Q: What does PBE0 give for chalcopyrite copper gallium telluride ((001) biaxial strain, ε = +1.6%)?
A: The computed smallest direct gap is 1.640 eV.
When unstrained CuGaTe2 (chalcopyrite, I-42d) is measured, the band gap is 1.23 eV.